DFT results

compound  space group  method  Au-site bond length averaged over the 3 nearest neighbours [angstrom]
monoclinic Sc3Au2Si4  C2/m  r²SCAN  2.424